Computed values

* bare Co(0001), surface Co atom (bonded to 9 Co, and to Al of the adsorbate; level with the adsorbate-free surface's top heavy atom; one of 3 alike) beside the adsorbed product of the step AlMe* → Al* + Me* (earlier: AlMe3 monomer dissociates at its bond to Me, then the fragment gives Me to the face), coverage 1.19 per nm²: RPBE ΔSCF on r2SCAN+rVV10 geometries (remark: its lab check passed, but had no case like this; the product may have lower forms; about the mean of a spin-split line) XPS chemical shift of Co 2p3/2 from the substrate component -0.08 eV